Mg$_{4}$Pt$_{15}$Zn (space group P4/mmm); r²SCAN; unscreened Drude plasma frequency ħω_p 5.85 eV; minimum unscreened plasma energy over polarizations 5.42 eV; lowest volume plasmon energy E$_{p}$ 20.19 eV; plasmonic figure of merit −ε′/ε″ at 633 nm 0.32; solar absorptance of an opaque sample 30 %; light transmittance τ$_{v}$ of a 10 nm layer 16 %